With DFT-HSE06, we obtain for LiFeF₆ [R3̄, no. 148] a formation energy of -2.11 eV/atom. With DFT-r2SCAN, we obtain for CaMgS₂ [Cmcm, no. 63] a formation energy of -1.97 eV/atom. With DFT (LDA), we obtain for Al₅As₃Sb₂ [R3m, no. 160] (remark: doubtful: it includes the strain energy of another functional's geometry) a formation energy of -0.34 eV/atom. Experiment gives ReSi (P213) a formation enthalpy of -52.7 kJ/mol, or -0.273 eV/atom (cubic, 298 K, uncertainty 20.9 kJ/mol). Calculations on ReSi [P213] with LAK yield a formation energy of -0.24 eV/atom.